Within DFT (r2SCAN), orthorhombic Ag2Sc3Sn in Cmmm, No. 65 is found to have a Drude plasma frequency of 3.91 eV, a r.m.s. Fermi speed of 3.90 ×10⁵ m/s, a ρλ of 13.3 ×10⁻¹⁶ Ω m², a min. plasma freq. of 3.82 eV, a maximum Drude plasma frequency of 4.01 eV and an electrical resistivity times electron mean free path (ρ·λ) for transport along the best axis of 12.8 ×10⁻¹⁶ Ω m².

Within r²SCAN+U+rVV10, CdMnBr4 in R-3m is found to have a saturation magnetization of 0.35 T.

rhombohedral BaGe2Li2Mg2 in R-3m, No. 166 was studied in DFT (r2SCAN), where its reflectivity for light of wavelength 450 nm equals 43 %, its reflectivity for light of wavelength 550 nm equals 44 %, its reflectivity for light of wavelength 633 nm equals 45 % and its reflectivity for light of wavelength 650 nm equals 44 %.

Tb5CuBi3 in P-62m was studied in r²SCAN+rVV10 (remark: metallic, and in good metals electrons carry most of the heat), where its Pugh's ductility index (B/G) equals 2.27, its speed of sound (longitudinal) equals 3.24 km/s, its shear-wave speed cs equals 1.71 km/s, its Debye-averaged speed of sound equals 1.91 km/s, its Debye temperature equals 191 K and its κ_min equals 0.42 W m-1 K-1.

Within DFT (r2SCAN), ThPuP2 in R-3m is found to have a resistivity–mean free path product along the worst axis of 91.6 ×10⁻¹⁶ Ω m².

Rb2K3O3 in Cm was studied in hybrid DFT (HSE06), where its magnitude of the largest O magnetic moment within atomic spheres equals 0.54 μB.

Within DFT (r2SCAN), orthorhombic Al6CoRu5 in Immm, No. 71 is found to have a G of 112 GPa, a Young's modulus E of 283 GPa, a Poisson's ratio (μ) of 0.27, a ρ_calc of 7.72 g/cc, a bulk modulus B of 203 GPa and an AU of 0.23.

Within r²SCAN+U+rVV10, tetragonal I6Rb2W in I4/m, No. 87 is found to have a ΔEf of -0.9 eV atom⁻¹.

cubic AgCu7 in Fm-3m, No. 225 was studied in DFT (r2SCAN), where its elastic tensor component C11 equals 178 GPa, its elastic tensor component C12 equals 139 GPa and its elastic tensor component C44 equals 77.5 GPa.

triclinic Co3Cs2F12Pb in P-1, No. 2 was studied in r²SCAN+U shifted to the HSE06 gap, where its refractive index (589 nm, 18° from c) equals 1.60, its index of refraction at 589 nm along a principal axis tilted 43° from a equals 1.72 and its index of refraction at 589 nm along a principal axis tilted 20° from b equals 1.84.

tetragonal Nb5Ta4Ti in P4/mmm, No. 123 was studied in DFT (r2SCAN), where its absolute local spin moment on Ti including SOC equals 0.94 μB.

In experiments on Al2BaO8Si2 (C2/c), the Young's modulus is 100 GPa (celsian, ceramic), the Poisson's ratio is 0.32 (celsian, 298 K) and the density is 3.45 g/cm³ (celsian, monoclinic). Within DFT (r2SCAN), monoclinic Al2BaO8Si2 in C2/c, No. 15 is found to have a G of 38.3 GPa, a Young's modulus E of 101 GPa, a Poisson's ratio (μ) of 0.31, a ρ_calc of 3.37 g/cc, a bulk modulus B of 90.1 GPa and an AU of 0.78.

Within r²SCAN+rVV10, monoclinic Pt2RhS6 in C2/m, No. 12 is found to have an elastic tensor component C44 of 45.2 GPa, an elastic tensor component C55 of 8.1 GPa, an elastic tensor component C66 of 6.1 GPa, an elastic tensor component C15 of -7.0 GPa, an elastic tensor component C25 of 10.9 GPa and an elastic tensor component C35 of 22.8 GPa.

monoclinic AgGa2La8 in C2/m, No. 12 was studied in DFT (r2SCAN), where its cell volume per atom equals 31 Å³/atom.

Within DFT (r2SCAN), NiPdCu6 in P4/mmm is found to have an average QTAIM charge of Ni of -0.07 e, an average QTAIM charge of Pd of -0.40 e and an average QTAIM charge of Cu of 0.08 e.

Within DFT (r2SCAN), Y4NiSeS2 in P2/m is found to have a mean Bader atomic volume of yttrium of 15.8 Å^3, a mean Bader atomic volume of nickel of 28.6 Å^3, a mean Bader atomic volume of selenium of 30.2 Å^3 and a mean Bader atomic volume of sulfur of 27.9 Å^3.